1. H2O2* → OOH* + H* on Rh(111) precovered with 6.0 Cl/nm², supercell area of 1.01 nm²: rev-vdW-DF2 (remark: not checked against measurements; an adsorbed state may be short-lived) reaction energy at infinite separation of the adsorbed species 0.36 eV